Simulation summary

HSE06 hybrid DFT run on Ca2HgO3 (space group #164) finished: calculated band gap = 2.53 eV
DFT-LDA run on NiTiZn5 (space group #123) finished: calculated band gap = 0.00 eV